We ran r²SCAN+rVV10 on the etch step (*O)Si(OH)3 + H2O(g) + H2O(g) → *OH + H2O(g) + Si(OH)4(g) (H2O breaking the last Si-O back bond, with a second H2O as the proton's relay; once the site has reacted with 2 H2O) on amorphous SiO₂ with a surface concentration of 1.4 free –OH sites/nm² (Si center with Si-O distances of 1.62, 1.62, 1.63 and 1.64 Å before reaction, 1.64 Å bond cleaved, 1.45 nm² simulation cell) (remark: one patch of a glass that a learned potential made; one site of one small amorphous model; the surface is metastable, as it has a lower form) and found that its ΔE_ZPE, adsorbed reactant to TS is -0.06 eV, its zero-point vibrational energy (ZPVE) contribution to the transition state energy relative to isolated reactants is 0.18 eV, its ZPVE correction to ΔE_coads of the two molecules in the pre-reaction state is 0.25 eV and its ΔE_ZPE (separated reactants → separated products) is 0.01 eV.